Boltzmann transport at a constant relaxation time (r²SCAN's bands fitted to HSE06's, with spin-orbit coupling) run on BaCu2GeS4 (No. 152), temperature: 900, bands: hse06, doping: 19 finished: Seebeck coefficient at 900 K and an electron concentration of 10¹⁹ cm⁻³ in the constant relaxation time approximation = -450 μV K⁻¹, m*_cond (10¹⁹ electrons/cm³, 900 K) = 0.85 m_0, electron Fermi-surface complexity factor (carrier density 10¹⁹ cm⁻³, T = 900 K) = 1.5, n-type PF_max (900 K, τ = 10 fs) = 24.7 μW/(cm K²), maximum n-type power factor along the best axis at 900 K (τ = 10 fs) = 25.6 μW/(cm K²), best-to-worst-axis S²σ ratio at 900 K, at the electron concentration that maximises the best-axis S²σ = 1.1